Calculated properties

* SiGe (I-4m2): DFT (PBEsol) density 5.025 g/cm³, mean distance to the nearest neighbour 2.554 Å, lattice constant a 4.919 Å, lattice constant c 2.751 Å, mean distance from the Si site to its 6 nearest neighbours 2.619 Å
* Mg2Zn (R32): DFT (PBE) density 3.195 g/cm³, mean distance to the nearest neighbour 2.983 Å, lattice constant a 5.311 Å, lattice constant c 14.55 Å, shortest distance from Zn to another atom 2.978 Å
* HfNbTiN3 (Imm2): DFT (PBEsol) density 9.573 g/cm³, mean distance to the nearest neighbour 2.156 Å, lattice constant a 3.085 Å, lattice constant b 4.355 Å, lattice constant c 9.328 Å, mean distance from the Nb site to its 6 nearest neighbours 2.212 Å
* Sn4C3Ge (P3m1): rev-vdW-DF2 density 6.370 g/cm³, mean distance to the nearest neighbour 2.260 Å, lattice constant a 3.712 Å, lattice constant c 12.75 Å, mean distance from the Sn site to its first shell of neighbours 2.240 Å
* YLuAl2O6 (I-42m): r2SCAN meta-GGA density 6.923 g/cm³, mean distance to the nearest neighbour 1.956 Å, lattice constant a 5.179 Å, lattice constant c 7.401 Å, mean distance from the Y site to its 12 nearest neighbours 2.613 Å
* Ge5Si7 (Cm): DFT (PBEsol) density 3.676 g/cm³, mean distance to the nearest neighbour 2.373 Å, lattice constant a 20.28 Å, lattice constant b 3.912 Å, lattice constant c 6.759 Å, β of the conventional cell 109.4 °
* BaLuAl4Ge4 (P2/m): DFT (PBE) density 5.174 g/cm³, mean distance to the nearest neighbour 2.656 Å, lattice constant a 7.130 Å, lattice constant b 4.284 Å, lattice constant c 7.468 Å, β of the conventional cell 90.20 °
* W3VSi8 (C2/m): DFT (PBEsol) density 8.655 g/cm³, mean distance to the nearest neighbour 2.576 Å, lattice constant a 9.013 Å, lattice constant b 9.009 Å, lattice constant c 4.512 Å, β of the conventional cell 120.0 °
* GaNbC2 (P63mc): DFT (PBEsol) density 5.816 g/cm³, mean distance to the nearest neighbour 2.012 Å, lattice constant a 3.385 Å, lattice constant c 10.74 Å, mean distance from the Nb site to its 4 nearest neighbours 2.047 Å
* rock salt LiCl: DFT (PBEsol) density 2.172 g/cm³, mean distance to the nearest neighbour 2.530 Å, lattice constant a 5.061 Å, mean distance from the Li site to its 6 nearest neighbours 2.530 Å; vs experimental value: density = 2.068 g/cm³ (rock salt, 295 K, X-ray density), a = 5.14 Å (rock-salt, 323 K, salt in PDMS foam, dry N2, partly dehydrated, in situ XRD)
* rhabdophane-type NdPO4: DFT (PBEsol) density 4.361 g/cm³, mean distance to the nearest neighbour 1.686 Å, lattice constant a 7.068 Å, lattice constant c 6.317 Å, mean distance from the Nd site to its 8 nearest neighbours 2.454 Å; vs experimental value: a = 6.99, c = 6.35 Å (hexagonal); NdPO4 (monazite, P21/c): density = 5.43 g/cm³ (natural mineral, calculated from cell)
* Mo3ZrS8 (P-6m2): r2SCAN+D3(BJ) density 4.659 g/cm³, mean distance to the nearest neighbour 2.443 Å, lattice constant a 3.263 Å, lattice constant c 24.57 Å, mean distance from the Zr site to its 6 nearest neighbours 2.503 Å
* Mg3SSe2 (I-4m2): DFT (PBE) density 2.848 g/cm³, mean distance to the nearest neighbour 2.536 Å, lattice constant a 4.169 Å, lattice constant c 17.64 Å, mean distance from the Mg site to its 4 nearest neighbours 2.551 Å
* KScZr2O6 (Amm2): r2SCAN meta-GGA density 4.269 g/cm³, mean distance to the nearest neighbour 2.090 Å, lattice constant a 8.216 Å, lattice constant b 5.712 Å, lattice constant c 6.010 Å, mean distance from the Zr site to its 6 nearest neighbours 2.098 Å
* cubic Laves phase LaIr2: DFT (PBE) density 15.00 g/cm³, mean distance to the nearest neighbour 2.893 Å, lattice constant a 7.739 Å, mean distance from the La site to its 16 nearest neighbours 3.244 Å; vs experimental value: a = 7.688 Å (C15 Cu2Mg type)
* PbSiCO (P3m1): DFT (PBEsol) density 6.359 g/cm³, mean distance to the nearest neighbour 1.934 Å, lattice constant a 3.238 Å, lattice constant c 7.570 Å, mean distance from the Pb site to its 4 nearest neighbours 2.527 Å
* InGa2AlO6 (R3), R3 ordered phase, 77% dissimilar pairs: DFT (PBE) density 5.966 g/cm³, mean distance to the nearest neighbour 1.955 Å, lattice constant a 5.126 Å, lattice constant c 27.69 Å
* HfSe2 (Pa-3): PBE+D3(BJ) density 7.973 g/cm³, mean distance to the nearest neighbour 2.680 Å, lattice constant a 6.544 Å, shortest distance from Hf to another atom 2.680 Å; vs experimental value: HfSe2 (P-3m1): density = 7.46 g/cm³
* defect pyrochlore CsW2O6, (001) plane strained biaxially by +1%: DFT (PBE) density 6.868 g/cm³, mean distance to the nearest neighbour 2.099 Å, shortest distance from Cs to its first shell of neighbours 3.278 Å, longest distance from Cs to its first shell of neighbours 3.341 Å, strain normal to the (001) plane -0.716 %
* SeS2 (C2), P1 order with 33% unlike pairs: PBE+D3(BJ) density 3.335 g/cm³, mean distance to the nearest neighbour 2.138 Å, lattice constant a 7.142 Å, lattice constant b 4.296 Å, lattice constant c 9.291 Å, β of the conventional cell 90.78 °
* antiperovskite Gd3AlC, (001) plane strained biaxially by +0.5%: DFT (PBE) density 6.989 g/cm³, mean distance to the nearest neighbour 2.677 Å, shortest distance from C to its first shell of neighbours 2.464 Å, longest distance from C to its first shell of neighbours 2.481 Å, strain normal to the (001) plane -0.212 %
* HfTaO4 (R-3m): DFT (PBE) density 10.97 g/cm³, mean distance to the nearest neighbour 2.178 Å, lattice constant a 3.548 Å, lattice constant c 17.64 Å, mean distance from the Ta site to its 8 nearest neighbours 2.175 Å
* LaZn2Si2 (Imm2): DFT (PBE) density 5.704 g/cm³, mean distance to the nearest neighbour 2.611 Å, lattice constant a 4.320 Å, lattice constant b 4.476 Å, lattice constant c 9.811 Å, mean distance from the La site to its 16 nearest neighbours 3.316 Å
* B20 NiSi, (001) plane strained biaxially by -1.2%: DFT (PBEsol) density 6.499 g/cm³, mean distance to the nearest neighbour 2.338 Å, shortest distance from Ni to its first shell of neighbours 2.338 Å, longest distance from Ni to its first shell of neighbours 2.436 Å, strain normal to the (001) plane 1.817 %; vs experimental value: unstrained NiSi (Pnma): density = 5.927 g/cm³ (X-ray)